(110)-oriented MgRhPdZn surface in #216, slab thickness = 4.3 Å by HISS+SOC (remark: doubtful: it includes the strain energy of another functional's geometry) → specific surface energy 1.5 J/m2
(11-20)-oriented CoCuIn3 surface in #156, slab thickness = 8.8 Å by DFT (PBEsol) → specific surface energy 1.0 J/m2